Calculated properties

DFT-r2SCAN predicts that a (0001)-oriented surface of rhombohedral Ga$_{3}$AlO$_{6}$ (R3, no. 146) has a surface energy of 1.26 J m-2.